Q: What does r2SCAN give for KLi6RhO6 (R-3m)?
A: The resistivity times mean free path along worst axis is 116 ×10⁻¹⁶ Ω m² and the spin polarisation of current is -100 %.